Simulation summary

formula; system; functional; result
aqueous [CeF3(H2O)3] complex; distorted octahedral geometry, doublet spin state; ωB97M-V/SMD//B3LYP-D4 with no outer waters; "lowest Ce–F Wiberg bond index 0.67; highest cerium–fluorine Wiberg bond order 0.68; cerium–water Wiberg bond order (WBO) 0.24"
[CeF3(OH)]⁻(aq); tetrahedral, doublet; ωB97M-V/SMD//B3LYP-D4 with no outer waters; "lowest Ce–F Wiberg bond index 0.63; highest cerium–fluorine Wiberg bond order 0.66; Ce–OH Wiberg bond index 0.71"